DFT results

[SOGGA] LaAl3 (Pmmn): density of states within about 0.2 eV of the Fermi level = 0.363 states/eV per atom
[evGW0@r2SCAN] Bi₂Ca₂Sr₂S (I4/mmm): calculated smallest direct gap = 1.459 eV
[optB88-vdW] BeHg3Te2S2 (Cmm2): volume = 27.8 Å³/atom
[DFT (LDA)] HfNb5N6 (P-6m2) (remark: doubtful: it includes the strain energy of another functional's geometry): formation energy = -1.86 eV/atom
[DFT (LDA)] CdI2-type SiS2 (P-3m1), +1.2% shear strain between [11-20] and [0001]: calculated band gap = 1.18 eV
[DFT-r2SCAN] InGa3AlN5 (R3m): calculated smallest direct gap = 1.152 eV
[r2SCAN+SOC] RhMoV₂ (P4/mmm): formation energy = -0.26 eV/atom
[PET-OMat-S (machine-learned potential)] SnMg₃Te₄ (P4/mmm): bulk modulus = 44 GPa